{"formula": "otherwise H-terminated Si(001)-2×1", "case": "band of the antisymmetric deformation of SiH3 bonded to Ge (2 modes per cell) at the reacting site after the step SiH3CH3(g) → SiH3* + CH3* (at the two atoms of one dimer (bare Ge and bare Ge)), simulation cell of 2.4 nm²", "xc": "GGA-PBEsol", "remark": "not checked against measurements; the product may have lower forms", "infrared band strength per cell for out-of-plane polarisation [km/mol]": 1.2}
{"formula": "NH2-terminated α-cristobalite SiO2(101) (4.9 NH2/nm²)", "case": "band of the rock of NH2 bonded to Si (mixed with the motion of the slab's own bonds; Si-N stretch of NH2 bonded to Si; 4 modes per cell) at the reacting site after the step N-H* + HfCl4 → N-HfCl3* + HCl, simulation cell of 1.6 nm²", "xc": "GGA-PBEsol", "remark": "not checked against measurements; one of several forms of this termination; the product may have lower forms; rough, from few k-points", "infrared band strength per cell, summed over the two in-plane axes [km/mol]": 230}
{"formula": "amorphous InGaZnO4 with 6.9 OH per nm²", "case": "band of the Ga-O stretch of OH bonded to Ga (the lower in wavenumber of 2 such; one mode per cell) at the reacting site before the step O-H* + TiCl4 → O-TiCl3* + HCl, 1.2 nm² cell", "xc": "GGA-PBEsol", "remark": "not checked against measurements; one small patch, and a learned potential made the glass; rough, from few k-points", "infrared band strength per cell, summed over the two in-plane axes [km/mol]": 3.0}
{"formula": "β-Si3N4(0001) with 6.0 NH2 and 6.0 NH per nm²", "case": "band of the N-H stretch of hydrogen-bonded NH2 bonded to Hf and Si (one mode per cell) at the reacting site after the step N-H* + HfBr4 → N-HfBr3* + HBr, 1.5 nm² cell", "xc": "GGA-PBEsol", "remark": "not checked against measurements; the product may have lower forms", "infrared band strength per cell for out-of-plane polarisation [km/mol]": 21}